First-principles data

At the PBEsol ΔSCF on r2SCAN+rVV10 geometries level, an N atom (in C4H13N2OSi; bonded to 2 C and Si; one of 2 alike) of the adsorbed product of the step O-SiH(NMe2)2* + H2O2 → O-Si(NMe2)2(OH)* + H2O (earlier: SiH(NMe2)3 binds at O-H and loses NMe2 as HNMe2) on (101)-oriented α-cristobalite SiO2 with a single-silanol surface concentration of 4.9 × 10¹⁴ cm⁻² (surface coverage 0.61 nm⁻²) (remark: its lab check passed, but had no case like this; the product may have lower forms) shows a N 1s binding energy (referenced to the vacuum level of the adsorbate-free surface, calibrated to one measured line) of 404.42 eV.
At the r2SCAN+rVV10 + transition-state theory with a kT/h prefactor level, a Ga dangling bond (backed by three N) near the interface of SiO2 on the polar faces of Al0.25Ga0.75N (0.6 Å into the Al0.25Ga0.75N from interface 1, the metal face, (0001), of Al0.25Ga0.75N against SiO2, total charge 0, reaction: among the atoms of Ga-H + HF, a step that breaks Ga-H and F-H and forms Al-F and H-H) (remark: one path at one site in one model; a more direct path may be much lower; an end point may not be fully relaxed; not checked against measurements) shows a log10 k_r (s⁻¹, ZPE-corrected, T = 125 °C) of 5.0 and a log10 k_r (s⁻¹, ZPE-corrected, T = 400 °C) of 8.4.
According to rev-vdW-DF2, the reaction Hf(N(CH3)2)3(NH3)* → Hf(HN(CH3)2)(N(CH3)2)2(NH2)* on Hf/N-terminated HfN(100) has a N–H distance in the transition state, breaking bond of 1.31 Å, a d_TS(N-H), forming bond of 1.31 Å, a magnitude of the TS imaginary frequency with the slab atoms held fixed of 1193 cm^-1, a Q_ads^TS (Bader, net) of -0.32 e and a ZPE difference between transition state and initial state of -0.12 eV.
At the rev-vdW-DF2 level, AlClI2 adsorbed on Al-terminated Ni2Al3(10-11) (remark: this method missed its lab check on binding energies) shows an adsorption free energy in the harmonic approximation at 200 °C and 10 Pa of -1.51 eV, an adsorption free energy in the harmonic approximation at 300 °C and 10 Pa of -1.24 eV and an adsorption free energy in the harmonic approximation at 400 °C and 10 Pa of -0.98 eV.
According to r2SCAN+rVV10, PH3 adsorbed on Ge(111), with one H on each top Ge atom (coverage 0.80 per nm², intact) has a surface deformation energy of 0.01 eV, an adsorbate preparation energy of 0.00 eV, an adsorbate-surface interaction energy E_int at the adsorbed geometry of -0.14 eV, an E_ads,nl (nonlocal dispersion part of the adsorption energy) of -0.11 eV, a ZPE change on adsorption of 0.03 eV and a highest normal-mode wavenumber of the adsorbate in the harmonic approximation of 2399 cm^-1.
At the HSE06 level, a Sr-for-Al substitution in yttrium aluminum garnet (Al5Y3O12) (16a site, CN = 6 (O), d_avg = 1.92 Å) (remark: the host's gap may be too narrow; not checked against measurements) shows a transition level ε(+1/-1) measured from the VBM of 0.88 eV and a transition level ε(+1/-1) measured down from the CBM of 5.40 eV.
At the PBEsol on r2SCAN geometries level, the recoil ejection of GaBr from the surface of rearranged amorphous InGaZnO4 with OH, then modified by replacing OH with Br (5.2 per nm²) (kick along the outward normal to the group GaBr as a whole with ligands that it shared with its neighbours, which has 4 Ga-O and 1 Br-In bonds to the surface and whose Ga lies 2.33 Å below the highest atom, 1.16 nm² cell at 0 K) (remark: not checked against measurements; a learned potential made the glass) shows an unrelaxed removal energy of neutral GaBr (all atoms fixed) of 9.22 eV.
According to rev-vdW-DF2, Si(CH3)2[N(CH3)2]2 adsorbed on the bare (111) surface of Al (molecular adsorbate, areal density 0.91 nm⁻²) has a shortest adsorbate–surface N–Al distance of 2.21 Å.
According to rev-vdW-DF2, Ir(CH2CHCHCH2)Cp adsorbed on Ir(111) precovered with 7.4 O per nm² (surface cell area 1.61 nm²) has a net Bader charge of the adsorbate of 0.55 e, a Δφ on adsorption of -1.83 eV and an upper end of the adsorbate's harmonic vibrational spectrum of 3163 cm^-1.
According to LAK on r2SCAN geometries, an In atom (with a share of the trapped electrons; neighbours O at 2.16, 2.19, 2.22 and 2.28 Å; nearest metal In at 2.95 Å; 2.94 Å from the defect) at interstitial H (charge -1; as a hydroxyl; nearest metals In at 2.4 Å, In at 2.5 Å, In at 2.7 Å, In at 2.9 Å and Ga at 3.2 Å) in non-crystalline In–Ga–Zn oxide with [In]:[Ga]:[Zn] = 10:1:1 (remark: such values missed their lab check, which had only other elements; a learned potential made the glass; it may ionize in a larger cell; metals trap two of the electrons, and in HSE06 such forms are almost never as stable as charge +1; includes a lasting rearrangement of the glass; the sign means little, as η is near 1) has a nuclear quadrupole interaction constant C_Q(¹¹⁵In) of -100 MHz and a η (EFG) of 0.99.
According to r²SCAN, Co on Nb's site in B-Nb2O5 in C2/c has a QTAIM charge of the Co atom with the defect in the +6 charge state of 1.78 e, a QTAIM charge of the Co atom with the defect in the +1 charge state of 1.78 e, a QTAIM charge of the Co atom with the defect in the 0 charge state of 1.78 e and a QTAIM charge of the Co atom with the defect in the -3 charge state of 1.49 e.
According to optB86b-vdW on r2SCAN geometries, dissolved Ga in NbC in Fm-3m (rich limits set by the pure elements or spontaneous vacancies, ignoring other compounds) (remark: the same calculation in r2SCAN missed its lab check; this route is in doubt) has an activation energy for Nb-vacancy-mediated diffusion at equilibrium under Nb-rich conditions, referenced to the most stable site of 7.90 eV, an equilibrium activation energy for diffusion by the C vacancy mechanism, relative to its most stable site (Nb-rich limit) of 3.44 eV, an equilibrium activation energy for diffusion by the Nb vacancy mechanism, relative to its most stable site (C-rich limit) of 7.78 eV and an activation energy for C-vacancy-mediated diffusion at equilibrium under C-rich conditions, referenced to the most stable site of 3.81 eV.
According to r²SCAN, an In atom (bonded to 5 O; 3.92 Å from the defect) at an O vacancy holding two H (charge +2; as one H on metal and a hydroxyl; the missing O was bonded to 4 In; nearest metals In at 2.1 Å, In at 2.3 Å, In at 2.3 Å, In at 2.6 Å and Ga at 3.5 Å) in amorphous In-Ga-Zn oxide (In:Ga:Zn = 3:1:2) (remark: such values missed their lab check, which had only other elements; a learned potential made the glass) has a nuclear quadrupole interaction constant C_Q(¹¹⁵In) of -191 MHz and a η (EFG) of 0.60.
According to RPBE//rev-vdW-DF2, I adatom on Rh(111) precovered with 5.0 I atoms per nm² (surface cell area 1.01 nm²) (remark: the same calculation in rev-vdW-DF2 missed its lab check on clean surfaces) has an E_ads (negative if bound) of -1.43 eV and an adsorption energy difference from the bare surface (positive if weaker) of 1.21 eV.
According to r2SCAN on HSE06 geometries, a Mg–B defect pair (Mg_Ga–B_Ga) in GaN (charge 0, spin 1/2, about C1 symmetry, nucleus: B with 3 N at 1.48 to 1.55 Å, part of the defect, 2.79 Å from the atom with the most spin) has an e²qQ/h for ¹¹B of 3.59 MHz and a Voronoi atomic spin population ρ of -0.003 electrons.
According to B3LYP-D4/C-PCM, Ge–Si oxidation by H2O2(aq) in SiGe modeled as the GeH2(SiH3)-SiH3 cluster (stepwise oxidation mechanism, 2 additional explicit waters, etchant concentration 1 mol/L) (remark: this method missed its lab check; ωB97M-V's barriers for Ge and SiGe are far above those from measured etch rates) has a Gibbs free energy at 25 °C of the upper point relative to the lower point (points taken from the ωB97M-V barrier) of 132.9 kJ/mol.
At the r²SCAN level, a Ga–S defect pair (Ga_i–S_O) in β-Ga2O3 (defect charge +3, 4-fold Ga site (Ga–O 1.84–1.87 Å) and 3-fold O site (O–Ga 1.84–1.94 Å)) (remark: such values missed their lab check) shows an initial-state ΔBE(O 1s) vs. defect-free crystal (single atom at r = 1.5 Å from defect center) of 0.72 eV, an initial-state O 1s ΔBE referenced to the defect-free host (1 atom, distance to defect center 2.0 Å, algebraic minimum over 2 nonequivalent sites at that distance) of 1.00 eV, an O 1s BE(defective) − BE(pristine), initial state only, single atom, higher-valued of 2 kinds of site at 2.0 Å from the defect centre of 1.70 eV, an initial-state O 1s ΔBE referenced to the defect-free host (1 atom, distance to defect center 2.1 Å, algebraic minimum over 2 nonequivalent sites at that distance) of 0.68 eV, an O 1s BE(defective) − BE(pristine), initial state only, single atom, higher-valued of 2 kinds of site at 2.1 Å from the defect centre of 1.31 eV and an initial-state ΔBE(O 1s) vs. defect-free crystal (single atom at r = 2.5 Å from defect center) of 1.32 eV.
According to PBEsol ΔSCF on r2SCAN geometries, a S–B defect pair (S_C–B_C) in diamond (C) (charge -1, atom: B with 3 C at 1.55 to 1.57 Å and 1 S at 1.75 Å, part of the defect) (remark: such values missed their lab check, which had only other elements; one k-point can split like atoms by about 0.3 eV) has a B 1s binding energy minus that of boron substituting for carbon in charge state -1 of 0.80 eV.
At the r2SCAN+rVV10//rev-vdW-DF2 level, the reaction Al(CH3)3* → Al(CH3)2* + CH3* on the Al/Rh termination of RhAl(110) precovered by F at 11.9 per nm² (surface cell area 1.01 nm²) (remark: the same calculation in rev-vdW-DF2 missed its lab check on clean surfaces' barriers; the layer has a lower arrangement that the search missed; the saddle has no imaginary mode on a rigid slab; the surface itself rearranges; counts from the reactant's rearranged layer; may include a further rebuilding of the surface; it binds differently on the clean surface; the clean surface's value is doubtful) shows an E_TS(covered) − E_TS(clean), both relative to the gas phase of -0.54 eV.
At the r²SCAN level, diffusion of the interstitial F along the (101) twin boundary in MnP-type NiSi (remark: not checked against measurements; a path might leave an antisite behind; some host atoms leave their sites in the lowest form) shows a barrier height for diffusive migration along [010] of 1.41 eV, a barrier height for diffusive migration along [-101] of 1.44 eV, an excess migration barrier over bulk for the easiest direction of 0.74 eV and a migration barrier in the easiest direction minus the bulk's, plus the segregation energy of -1.73 eV.
At the TASK on r2SCAN geometries level, In2O3 (Ia-3) with Sb on 3.12% of the In sites (9.5×10²⁰ cm⁻³) (periodic array of neutral dopants, site beside 6 O, at the undoped r2SCAN lattice, site symmetry -3, no spin-orbit coupling) (remark: not checked against measurements; another form is close in energy, and other methods may prefer it; the Fermi level is uncertain) shows a height of the Fermi level above the conduction band bottom of 1.586 eV.
At the PBEsol on HSE06 geometries level, a Ca–C defect pair (Ca_Al–C_Al) in α-Al2O3 (charge -3, spin 1/2, about C1 symmetry, nucleus: Al with 3 O at 1.77 to 1.86 Å and 1 C at 2.04 Å, 2.04 Å from the atom with the most spin) shows a Voronoi atomic spin population ρ of 0.015 electrons.
At the rev-vdW-DF2 level, atomic Al adsorbed on Al/Ir-terminated IrAl(110) precovered with 7.8 Cl per nm² (1.02 nm² cell) (remark: the surface itself rearranges; the layer rearranges into a higher form than its reference, and a lower one may exist; an adsorbed state may be short-lived) shows a shortest Al-Ir distance (adsorbate Al, surface Ir) of 2.41 Å and a shortest Al(adsorbate)–Al(surface) bond length of 2.83 Å.
According to rev-vdW-DF2, the reaction Si2H6* + Cl* → SiH3SiH2* + HCl* on Si-terminated PtSi(011) (axes b < a < c) precovered with 6.3 Cl per nm² (surface cell area 1.58 nm²) (remark: this method missed its lab check on clean surfaces' barriers; the barrier may be too high, as the path starts above the reactants' lowest state; the surface itself rearranges; the layer rearranges into a higher form than its reference, and a lower one may exist) has an E_TS − E(separately adsorbed products) of 1.37 eV.
According to r²SCAN, a Si–Si defect pair (Si_Hf–Si_Hf) in monoclinic HfO2 in No. 14 (net magnetization 0 μB (q = 0), 1 μB (q = -1)) (remark: one charge is never the lowest (negative U)) has a total mass-weighted distortion ΔQ (0/-1) of 6.26 amu^½ Å and a max. atomic displacement, 0/-1 of 0.76 Å.
At the RPBE//r2SCAN+rVV10 level, the etch step (*As)2(*AsF)InF → the surface without it + InF(g) (InF leaving; once the site has reacted with 1 F2) on unpassivated InAs(110) surface (1.57 nm² surface cell) (remark: not checked against measurements; a higher saddle may lie on the way; a spin crossing wasn't calculated; it's only for a move to another site; its electronic state is in doubt; the saddle may be that of another motion) shows an activation barrier of 1.47 eV and a transition-state energy relative to the adsorbed products of 1.20 eV.
According to r2SCAN+rVV10, polar orthorhombic (Pca21) ZrO2 with N on 1.56% of the anion sites and H on 1.56% of the anion sites (stress-free Zr32O62NH supercell, uniform polarization switching with interchange of the polar and nonpolar layers) has a mean anion displacement relative to the cations of 0.572 Å and a path-averaged effective charge of an anion of -1.97 e.
According to LAK ΔSCF on r2SCAN geometries, an In atom (neighbours O at 2.12, 2.14, 2.15, 2.26 and 2.29 Å; H at 1.87 Å; nearest metal Zn at 2.86 Å; 1.87 Å from the defect) at an O vacancy holding one H (charge -1; as H on metal; the missing O was bonded to 3 In and 1 Zn; nearest metals In at 1.8 Å, In at 2.1 Å, Zn at 2.2 Å, In at 2.3 Å and Ga at 3.2 Å) in non-crystalline In–Ga–Zn oxide with [In]:[Ga]:[Zn] = 2:1:1 (remark: not checked against measurements; a learned potential made the glass; it may ionize in a larger cell; metals trap two of the electrons, and in HSE06 such forms are almost never as stable as charge +1; without the cell's charged background, about 0.2 eV higher per unit of positive charge) has an In 3d BE shift vs. mean In BE of the defect-free film of -0.58 eV.
According to HISS, interstitial H near the interface of Si2N2O on Si(001) (4.5 Å into the amorphous Si2N2O from interface 2, bonded to 1 N at charge +1, bonded to 1 N at charge -1) (remark: one site in one model; its rebonding leaves an atom further out short of a bond; the H stays a proton, with its electrons on the stack's own atoms; its depth differs with its charge; the same calculation in HSE06 missed its lab check) has an effective electron correlation energy, U_eff, of the defect in charge state 0 of -4.74 eV.
At the HSE06 on r2SCAN geometries level, a Ga atom (bonded to 4 O; 3.39 Å from the defect) at interstitial H (charge -1; as H on metal; nearest metals Zn at 1.7 Å, Ga at 1.8 Å, Ga at 2.7 Å, Zn at 2.8 Å and Zn at 3.0 Å) in amorphous gallium zinc oxide with an atomic Ga:Zn ratio of 1:2 (remark: such values missed their lab check; a learned potential made the glass; usually not the lowest form at this charge; includes a lasting rearrangement of the glass) shows a ⁷¹Ga C_Q of -13.6 MHz.
According to LDA on PBEsol geometries, randomly placed Zr vacancies in Zr2Si in I4/mcm (6.2 per 100 lattice sites, or 9% of the Zr sites, begun with parallel moments) (remark: from only one cell; not fully relaxed; relaxed without spin) has a DOS at E_F of 0.81 states/(eV atom).
According to PBEsol, an SnS-type monolayer of SiGeTe2 (Si and Te above, Ge and Te below) (in a form with the polar displacement along the diagonal, on its own relaxed lattice) (remark: not checked against measurements; the gap closes, so it's sensitive to the k-mesh) has an energy relative to the polar phase of 6.34 meV per 4-atom cell.